Ti at the Σ9 symmetric tilt boundary with GB plane (114) and tilt axis [1-10] in bcc W, substituting for W 2.9 Å from the boundary plane, one solute atom per 0.85 nm²
functional: r²SCAN
remark: this method missed its lab check
segregation energy from substitutional solution in bulk tungsten (negative when the solute is bound): 0.13 eV